Computed values

Formula  Functional  Remark  Result
gas-phase reaction HfCp(NMe2)3 + NH3 → Hf(NH2)(NMe2)3 + CpH  transition-state theory on ωB97M(2)//PBE0-D3(BJ)  not checked against measurements; the barrier from the reactants' complex may be much higher  log10 of the rate per molecule in s⁻¹ under 100 Pa of the co-reactant (200 °C) -12.9; log10 of the rate per molecule in s⁻¹ under 100 Pa of the co-reactant (300 °C) -10.2; log10 of the rate per molecule in s⁻¹ under 100 Pa of the co-reactant (400 °C) -8.4
gas-phase reaction ZnH2 + NH3 → ZnH(NH2) + H2  transition-state theory on ωB97M(2)//PBE0-D3(BJ)  not checked against measurements; the barrier from the reactants' complex may be much higher  log10 of the rate per molecule in s⁻¹ under 100 Pa of the co-reactant (200 °C) -7.3; log10 of the rate per molecule in s⁻¹ under 100 Pa of the co-reactant (300 °C) -5.2; log10 of the rate per molecule in s⁻¹ under 100 Pa of the co-reactant (400 °C) -3.7
gas-phase reaction Mn(MeCp)(CO)3 + HF → MnF(CO)3 + MeCpH  transition-state theory on r2SCAN-D4//PBE0-D3(BJ)  not checked against measurements; the saddle lies below the separated products; the barrier from the reactants' complex may be much higher  log10 of the rate per molecule in s⁻¹ under 100 Pa of the co-reactant (200 °C) -12.1; log10 of the rate per molecule in s⁻¹ under 100 Pa of the co-reactant (300 °C) -9.4; log10 of the rate per molecule in s⁻¹ under 100 Pa of the co-reactant (400 °C) -7.6
the gas-phase reaction Ti(NMe2)4 + HF → TiF(NMe2)3 + HNMe2  transition-state theory on PBE0-D3(BJ)  not checked against measurements; the reactants first form a complex; the barrier from the reactants' complex may be much higher  log10 of the rate per molecule in s⁻¹ under 100 Pa of the co-reactant (300 °C) 6.2; log10 of the rate per molecule in s⁻¹ under 100 Pa of the co-reactant (400 °C) 5.7
gas-phase reaction TiF4 + H2O → TiF3(OH) + HF  transition-state theory on ωB97M(2)//PBE0-D3(BJ)  not checked against measurements; the saddle lies below the separated products; the barrier from the reactants' complex may be much higher  log10 of the rate per molecule in s⁻¹ under 100 Pa of the co-reactant (200 °C) -0.9; log10 of the rate per molecule in s⁻¹ under 100 Pa of the co-reactant (300 °C) -0.1; log10 of the rate per molecule in s⁻¹ under 100 Pa of the co-reactant (400 °C) 0.4
gas-phase reaction InEt3 + H2O → InEt2(OH) + C2H6  transition-state theory on ωB97M(2)//PBE0-D3(BJ)  not checked against measurements; the barrier from the reactants' complex may be much higher  log10 of the rate per molecule in s⁻¹ under 100 Pa of the co-reactant (200 °C) -1.9; log10 of the rate per molecule in s⁻¹ under 100 Pa of the co-reactant (300 °C) -1.1; log10 of the rate per molecule in s⁻¹ under 100 Pa of the co-reactant (400 °C) -0.6
gas-phase reaction Al(NEt2)3 + H2O → Al(NEt2)2(OH) + HNEt2  transition-state theory on ωB97M(2)//PBE0-D3(BJ)  not checked against measurements; the saddle lies below the separated products; the reactants first form a complex; the barrier from the reactants' complex may be much higher  log10 of the rate per molecule in s⁻¹ under 100 Pa of the co-reactant (300 °C) 6.2; log10 of the rate per molecule in s⁻¹ under 100 Pa of the co-reactant (400 °C) 5.6
the gas-phase reaction WCp2H2 + H2O → WCpH2(OH) + CpH  transition-state theory on r2SCAN-D4//PBE0-D3(BJ)  not checked against measurements; the barrier from the reactants' complex may be much higher  log10 of the rate per molecule in s⁻¹ under 100 Pa of the co-reactant (200 °C) -13.2; log10 of the rate per molecule in s⁻¹ under 100 Pa of the co-reactant (300 °C) -10.4; log10 of the rate per molecule in s⁻¹ under 100 Pa of the co-reactant (400 °C) -8.5